Simulation summary

According to DFT-HSE06, substitutional Zn in Si-I (charge 0, spin 1, about C3v symmetry, nucleus: Si with 4 Si at 2.33 to 2.36 Å, 3.95 Å from the atom with the most spin, mean of 3 alike) (remark: the ground state is unsure; sensitive to the k-mesh; the isotropic part lacks core polarization) has an isotropic hyperfine constant a(²⁹Si) of 3.33 MHz and a ²⁹Si anisotropic hyperfine parameter b (with A∥ = a + 2b) of -0.74 MHz. At the DD-PBE0 on HSE06 geometries level, Zr incorporated on the Si sublattice in β-Si₃N₄ (charge -1, spin 1/2, about Cs symmetry, nucleus: Si with 4 N at 1.66 to 1.77 Å, 2.94 Å from the atom with the most spin) (remark: the isotropic part lacks core polarization) shows an isotropic hyperfine constant a(²⁹Si) of -24.1 MHz and a ²⁹Si anisotropic hyperfine parameter b (with A∥ = a + 2b) of -0.80 MHz.